DFT results

HSE06 run on Ge dangling bond (backed by two Si and one Ge) with N in place of the Ge near the interface of SiO2 on relaxed Si0.75Ge0.25(001), located in Si0.75Ge0.25, interface 1 at a distance of 0.9 Å (remark: one site in one model; shallow levels aren't counted) finished: q (E_VBM ≤ E_F ≤ E_CBM, Si0.75Ge0.25) = 0.00 e